Calculated properties

We ran HSE06 on the oxygen vacancy after N addition in the near-interface region of Al$_2$O$_3$ (amorphous) on In$_2$O$_3$(001) (bixbyite) (7.3 Å into the bixbyite In2O3 from interface 1) (remark: one site in one model; a metastable level; this method missed its lab check) and found that its transition level above valence band of bixbyite In2O3 (+2/+1) is 1.72 eV and its transition level above valence band of bixbyite In2O3 (+1/0) is 1.45 eV.